Within DFT-LDA, the ScGe2(101) surface in Cmcm is found to have a surface energy of 1.38 J/m².